formula & system & functional & remark & transition-state destabilisation relative to the clean surface, both energies referenced to the gas (positive = less stable) [eV] \\
\hline
CH$_3$CH(CH$_3$)OH* → CH$_3$CH(CH$_3$)O* + H* on Ir(111) precovered with 7.8 CO/nm² & A = 1.03 nm² & RPBE//rev-vdW-DF2 & the layer rearranges into a higher form than its reference, and a lower one may exist & 1.05 \\
(CH$_3$)$_3$CNH$_2$* → CH$_3$C(CH$_2$)(CH$_3$)NH$_2$* + H* on Rh(111) precovered with 3.0 CH$_2$CHCH$_2$/nm² & A = 1.01 nm² & RPBE//rev-vdW-DF2 & - & 1.80 \\
the reaction Si2H6* → SiH3SiH2* + H* on Co/Si-terminated CoSi(100) precovered with 1.3 iPr-amd per nm² & 1.56 nm² cell, iPr-amd: N,N'-diisopropylacetamidinate & r2SCAN+rVV10//rev-vdW-DF2 & the same calculation in rev-vdW-DF2 missed its lab check on clean surfaces' barriers; the slab's lower magnetic state isn't used; the clean surface's cell may differ in width & 0.33 \\
SiH$_3$Cl* dissociation to SiH$_3$* + Cl* on the (112) face of Si-terminated tetragonal MoSi$_2$ carrying 9.7 CO per nm² & A = 1.24 nm² & rev-vdW-DF2 & this method missed its lab check on clean surfaces' barriers; the layer has a lower arrangement that the search missed; the surface itself rearranges; counts from the reactant's rearranged layer; the top may be too high, as its layer is in a higher form than the reactant's; may include a further rebuilding of the surface; only an estimate, as no saddle converged; it binds differently on the clean surface & 1.61 \\
surface step Cu(dmap)2* → Cu(CH$_3$N(CH$_3$)CH$_2$C(CH$_3$)O)(dmap)* + H* on the Al-terminated θ-CuAl$_2$(001) surface with a precoverage of 2.7 C$_2$H$_5$ per nm² & 1.83 nm² cell, dmap: 1-dimethylamino-2-propoxide & r2SCAN+rVV10//rev-vdW-DF2 & the same calculation in rev-vdW-DF2 missed its lab check on clean surfaces' barriers; the clean surface was searched harder than the layer; further bonds break past the saddle & 0.08 \\
dissociation of Ru(C$_6$H$_6$)(chd)* into Ru(cyclo[CCHCHCHCHCH])(chd)* and H* on Ru(0001) predosed with 7.5 CO per nm² & 1.59 nm² cell, chd: 1,3-cyclohexadiene & r2SCAN+rVV10//rev-vdW-DF2 & the same calculation in rev-vdW-DF2 missed its lab check on clean surfaces' barriers; the clean surface's cell may differ in width & 0.24 \\
the reaction Si3H8* → SiH3SiH2SiH2* + H* on Si-terminated CoSi2(111) precovered with 4.0 (Cp) per nm² & 1.49 nm² cell & rev-vdW-DF2 & this method missed its lab check on clean surfaces' barriers; the layer has a lower arrangement that the search missed; the clean surface's cell may differ in width; the clean surface's value is doubtful & 0.87 \\
the reaction Mo((CH3)3CN)2Cl2* → Mo((CH3)3CN)2Cl* + Cl* on Mo(110) precovered with 14.3 Zn per nm² & 1.75 nm² cell & optB88-vdW//rev-vdW-DF2 & the same calculation in rev-vdW-DF2 missed its lab check on clean surfaces' barriers; the clean surface's value is doubtful & 3.73 \\
reaction Rh(CH2CHCH2)(CO)2* → Rh(CH2CHCH2)(CO)* + CO* on Si-terminated MnP-type RhSi(011) (axes b < a < c) precovered with 20.2 Rh per nm² & A = 1.58 nm² & rev-vdW-DF2 & this method missed its lab check on clean surfaces' barriers; the surface itself rearranges; the clean surface's value is doubtful; it binds differently on the clean surface & -2.07 \\
reaction Si3H8* → SiH3SiH2* + SiH3* on Si-terminated IrSi(011) (axes b < a < c) precovered with 4.4 PF3 per nm² & A = 1.57 nm² & RPBE//rev-vdW-DF2 & it binds differently on the clean surface; the clean surface's value is doubtful; further bonds break past the saddle & 2.59 \\
the reaction Ti(CH3CH(CH3)O)4* → Ti(CH3CH(CH3)O)3* + CH3CH(CH3)O* on Si-terminated C54-TiSi2(111) precovered with 7.7 CH3 per nm² & 1.82 nm² cell & optB88-vdW//rev-vdW-DF2 & the same calculation in rev-vdW-DF2 missed its lab check on clean surfaces' barriers; the surface itself rearranges; the layer rearranges into a higher form than its reference, and a lower one may exist; a lower path, on which other bonds change too, may exist; it binds differently on the clean surface & 2.38 \\
Cl transfer to the surface (SiH$_3$Cl* → SiH$_3$* + Cl*) on the Si-terminated TaSi$_2$(10$\bar{1}$2) slab with a preadsorbed I layer of 6.5 atoms nm⁻² & A = 1.53 nm² & RPBE//rev-vdW-DF2 & the barrier may be far too high, as the path may not begin at the reactant's lowest pose; the surface itself rearranges; the search may have missed a lower arrangement of the layer; it binds differently on the clean surface & 2.81 \\